With PET-MAD-S 1.6 (machine-learned potential), we obtain for Al$_5$B$_2$P$_2$As$_5$ (R3m, no. 160) a bulk modulus of 82 GPa.
With DFT-PBEsol, we obtain for B$_2$PSb (R3m, no. 160) (+0.5% uniaxial strain along [0001]) a volume of 14.8 Å³ per atom.
With ωB97X, we obtain for InAl$_2$N$_3$ (P$\bar{3}$m1, no. 164) (at 3 GPa) a calculated smallest direct gap of 9.230 eV.
Calculations on Ag$_2$InAlTe$_4$ (I$\bar{4}$, no. 82) with HSE12+SOC yield a calculated band gap of 1.51 eV.
Calculations on Na$_2$LiTlI$_4$ (Cmmm, no. 65) with r²SCAN+D3(BJ) yield a mean electronic relative permittivity of 3.985 and a long-wavelength refractive index (mean over directions) of 1.996.
With DFT-r2SCAN, we obtain for VIrSi (F-43m) a formation energy of -0.75 eV per atom.
Calculations on RbKCaSnO$_4$ (P2/m, no. 10) (+3% biaxial strain in the (001) plane) with DFT-HSE06 yield a calculated band gap of 3.50 eV.
With LAK, we obtain for Hf2NbC3 (P-3m1) a density of states within about 0.2 eV of the Fermi level of 0.234 states/eV per atom.